Computed values

We ran v2-sregTM on La4AuAg2Ga (R-3m, no. 166) and found that its DOS near EF (about ±0.2 eV) is 1.008 states/eV per atom.